Calculations on AlGaIn3P5 in Cm with r2SCAN-L (remark: doubtful: it includes the strain energy of another functional's geometry) yield an alloy formation enthalpy from the Imm2 parent compounds Ga4AlP5 and In4AlP5 of 8.160 meV/atom.